Crystal	Space group	Case	Functional	Theoretical bandgap energy [eV]
orthorhombic NbZrW	Imma	with the lattice vectors of NbVW	HSE06 hybrid DFT	0.0